{"formula": "PdGeTe", "sg": "No. 198", "case": "neutral Ge-on-Pd antisite, periodic cell with 24 atoms", "xc": "r2SCAN+SOC", "N(E) within ~0.4 eV of E_F [states/eV per atom]": 0.323}
{"formula": "Zr2NiP2", "sg": "No. 194", "xc": "GGA-PBEsol", "N(E) within ~0.2 eV of E_F [states/eV per atom]": 0.182}